Calculated properties

Within DD-PBE0 on r2SCAN geometries, an isolated Zn atom dissolved interstitially in a-C:H (H atomic fraction 36%) (Fermi level at mid-gap) (remark: not checked against measurements; the glass is a bond-switching model; no lower charge was tried) is found to have a preferred charge state of 0.00 e. Within r2SCAN, a Ga atom (bonded to 4 O; 3.16 Å from the defect) at an O vacancy (charge +2; the missing O was bonded to 2 In and 2 Zn; nearest metals Zn at 2.1 Å, In at 2.3 Å, In at 2.4 Å, Zn at 2.6 Å and Ga at 3.2 Å) in amorphous InGaZnO4 (remark: not checked against measurements; a learned potential made the glass; without the cell's charged background, about 0.2 eV higher per unit of positive charge; with the core hole its sign may differ) is found to have a Ga 1s binding energy shift without final-state effects, relative to the Ga average in the defect-free film of 0.27 eV and a Ga 1s binding energy shift in the initial-state approximation, relative to the same atom without the defect of 0.47 eV.